According to HISS, a (010)-oriented CdGa₄Bi₄S surface (R3m, rhombohedral) (4.4 Å slab) has an ionization energy of 5.07 eV.